{"compound": "CoRuNiSi6", "space_group": "P3m1, no. 156", "method": "vdW-DF-cx", "remark": "doubtful: it includes the strain energy of another functional's geometry", "formation energy [eV per atom]": -0.37}